RhSn (space group P-62m), (10-10) surface by r2SCAN meta-GGA => WF 4.26 eV
orthorhombic MnCoGe (space group Ima2), (110) slab by r2SCAN meta-GGA => WF 4.24 eV
tetragonal Ta$_4$N$_5$ (space group I4/m), (310) slab by r2SCAN meta-GGA => WF 3.14 eV
hexagonal Tm$_5$Pb$_3$Ge (space group P6$_3$/mcm), (11$\bar{2}$0) slab by DFT (PBEsol) => WF 3.77 eV
Li3Al (space group Pm-3m), (211) surface by r2SCAN meta-GGA => WF 2.72 eV
HfVMo (space group Imma), (010) surface by r2SCAN meta-GGA => WF 3.86 eV
rhombohedral Mo$_2$Tc$_2$C (space group R$\bar{3}$m), (01$\bar{1}$5) slab by r2SCAN meta-GGA => WF 4.56 eV
tetragonal TaCuSi (space group I4/mmm), (114) slab by r2SCAN meta-GGA => WF 4.52 eV